Calculated properties

Q: What does transition-state theory on r²SCAN+rVV10 (no better than guessing on published processes) give for the initial uptake of tetrakis(dimethylamido)hafnium after the inhibitor acetylacetone (enol) (100 Pa; a layer with a one-molecule gap in each cell wherever it stays) on TiN(111) bearing a full monolayer of O on the next N sites, one third of them capped with H, vs. amorphous HfO$_2$ at 6.7 OH/nm² (p$_{precursor}$ = 10 Pa) (remark: this method missed its lab check on sticking probabilities; first steps on ideal surfaces, not a film's selectivity; one patch of a glass that a learned potential made; the limits are for a further step that takes 1 s or no time; this approach missed its lab check on selectivity; uptake on HfO2 is rough; uptake on oxidised TiN is rough)?
A: The lower limit of log10 of the uptake rate on oxidised TiN over that on HfO2 (150 °C) is 7.3, the lower limit of log10 of the uptake rate on oxidised TiN over that on HfO2 (250 °C) is 7.9, the lower limit of log10 of the uptake rate on oxidised TiN over that on HfO2 (350 °C) is 8.3, the upper limit of log10 of the uptake rate on oxidised TiN over that on HfO2 (150 °C) is 18.0, the upper limit of log10 of the uptake rate on oxidised TiN over that on HfO2 (250 °C) is 17.3 and the upper limit of log10 of the uptake rate on oxidised TiN over that on HfO2 (350 °C) is 16.1.